DFT results

Formula & Case & Method & Remark & Core-level Zn 2p binding-energy shift (relative to its element's mean in the defect-free film) [eV] \\
\hline
amorphous form of InGaZnO4 & Zn atom (neighbours O at 1.96, 1.97, 1.97 and 2.38 Å; nearest metal In at 3.04 Å; 2.77 Å from the defect) at an O vacancy (charge +2; the missing O was bonded to 1 Ga and 2 Zn; nearest metals Zn at 2.2 Å, Ga at 2.5 Å, Zn at 2.8 Å, Ga at 3.1 Å and Ga at 3.5 Å) & r2SCAN ΔSCF & not checked against measurements; a learned potential made the glass; without the cell's charged background, about 0.2 eV higher per unit of positive charge & 0.56 \\